First-principles data

1. rhombohedral strontium stannate (SrSnO<sub>3</sub>) in R-3, no. 148: r2SCAN meta-GGA density 5.741 g/cm^3, mean NN distance 2.139 Å, a-axis lattice constant 5.610 Å, c 16.20 Å, mean bond length at the Sr site for 3-fold coordination 2.425 Å; vs lab value: SrSnO3 (orthorhombic, Pnma): density = 6.56 g/cm³ (powder, X-ray density)